Simulation summary

With LC-ωPBE-D3(BJ)/SMD//B3LYP-D4 with no outer waters, we obtain for the aqueous conversion of [WF4(OH)(H2O)]⁻ (octahedral, triplet) to [WF4(OH)(H2O)]⁻ (octahedral, singlet) (remark: not checked against measurements) a standard free energy change ΔG° at 25 °C of 94.2 kJ/mol.

Calculations on the aqueous conversion of [Ca(C2H7O7P2)(H2O)5]⁺ (distorted pentagonal bipyramidal, singlet, ligand bound by 2 phosphoryl O, protonated at alcohol O and phosphoryl O ×3) to [Ca(C2H7O7P2)(H2O)6]⁺ (capped trigonal prismatic, singlet, ligand bound by 1 phosphoryl O, protonated at alcohol O and phosphoryl O ×3) (balanced by liquid water; ligand, in any protonation state: 1-hydroxyethane-1,1-diphosphonate) with PBE0-D3(BJ)/SMD//B3LYP-D4 with no outer waters (remark: not checked against measurements) yield a standard free energy change ΔG° at 25 °C of 7.8 kJ/mol.

With ωB97M-V/SMD//B3LYP-D4 with no outer waters, we obtain for the aqueous conversion of [Bi(C6H4O2)(OH)(H2O)2] (roughly square pyramidal, singlet, ligand bound by 2 phenolic O) to [Bi(C6H4O2)(OH)(H2O)] (seesaw, singlet, ligand bound by 2 phenolic O) (balanced by liquid water; ligand, in any protonation state: catecholate) (remark: not checked against measurements) a standard free energy change ΔG° at 25 °C of -6.3 kJ/mol.

Calculations on the aqueous conversion of [Ti(C6H6O7)(OH)(H2O)2] (distorted octahedral, doublet, ligand bound by 1 alcohol OH and 2 carboxyl O, protonated at carboxyl O and coordinated alcohol O) to [Ti(C6H5O7)(H2O)4] (pentagonal bipyramidal, doublet, ligand bound by 1 alcohol O and 2 carboxyl O, protonated at carboxyl O) (balanced by liquid water; ligand, in any protonation state: citrate) with ωB97M-V/SMD//B3LYP-D4 with no outer waters (remark: not checked against measurements) yield a standard free energy change ΔG° at 25 °C of 17.7 kJ/mol.